First-principles data

Formula  Space group  Method  Remark  Result
CsClO3  R3m  r2SCAN  -  highest polar longitudinal frequency 1016 cm-1
As2TeSe2  R-3m  r2SCAN+rVV10  has imaginary modes; without LO-TO splitting  top optical phonon 231 cm-1